- Cs2Co4Zn2O7 (No. 136): r²SCAN max. atomic spin moment ms 2.580 μ_B
- ordered Ge0.875Si0.125 (No. 31): r²SCAN K0 75 GPa
- NiAs-type MoN (P63/mmc): PBE+D3(BJ) lattice parameter a 2.831 Å, length of lattice vector c 5.652 Å, theoretical density 9.310 g/cm3, mean distance to the closest neighbouring atom 2.160 Å, shortest interatomic distance involving Mo 2.160 Å [observed: MoN (phase not stated): density = 9180 kg/m³]
- ordered Nb0.5Ta0.5C (No. 123): WC density of states within about 0.2 eV of the Fermi energy 0.339 states/eV per atom, mean Fermi speed 8.461 10⁵ m/s
- ordered Sn0.5Si0.5O2 (No. 173): GGA-PBE E_f -2.03 eV atom⁻¹
- ordered Pt2Ge0.5Si0.5 (No. 31): GGA-PBEsol theoretical density 16.38 g/cm3, mean distance to the closest neighbouring atom 2.404 Å, lattice parameter a 3.537 Å, b lattice parameter 6.575 Å, length of lattice vector c 7.679 Å, average distance from the Pt site to its 13 nearest neighbors 2.878 Å
- ordered WS0.5Se1.5 (No. 31), -2.25% (001) biaxial strain: GFN1-xTB (tight binding) (remark: doubtful) average electron effective mass 0.47 mₑ
- SnSi2C3 (P3m1): GGA-PBEsol hole eff. mass (directional harmonic avg.) 0.488 mₑ, Hill-averaged shear modulus GH 133.7 GPa, aggregate Young's modulus Y (VRH) 323.1 GPa, single-crystal elastic constant C11 383.1 GPa, single-crystal elastic constant C12 91.96 GPa
- HfWSe5 (No. 107): GGA-PBEsol density of states within about 0.2 eV of the Fermi energy 0.587 states/eV per atom
- ZrSi (Cmmm), on the lattice of TiSi: GGA-PBE density of states within about 0.2 eV of the Fermi energy 0.365 states/eV per atom
- TaVC2 (P-6m2): GGA-PBE E_f -0.39 eV atom⁻¹
- rhombohedral NaNbO3 (No. 161): MACE-MPA-0 (machine-learned potential) Hill-averaged shear modulus GH 40.28 GPa, aggregate Young's modulus Y (VRH) 106.2 GPa, single-crystal elastic constant C11 179.6 GPa, single-crystal elastic constant C12 65.71 GPa, single-crystal elastic constant C13 55.23 GPa, single-crystal elastic constant C33 166.0 GPa
- Cd2BiTaO6 (No. 148): GGA-PBEsol calculated Eg 1.91 eV
- PdNi3Si4 (No. 6): PET-OMat-S (machine-learned potential) Hill-averaged shear modulus GH 61.44 GPa, aggregate Young's modulus Y (VRH) 163.2 GPa, Poisson's ratio from the Hill-averaged bulk and shear moduli 0.328, polycrystalline longitudinal sound velocity 6.136 km s⁻¹, shear sound speed (polycrystalline) 3.106 km s⁻¹, θD from elastic constants 442.3 K
- Sc3P2 (No. 83), (001)-plane biaxial strain: -1.5%, cell clamped out of plane: GGA-PBE density of states within about 0.4 eV of the Fermi energy 0.828 states/eV per atom, ΔE vs. the undeformed cell 6.744 meV/atom, mean in-plane stress (negative in compression) -3.741 GPa
- ordered Mg0.5Zn0.5O (No. 12), +2% [010] uniaxial strain: GGA-PBEsol static εr 18.1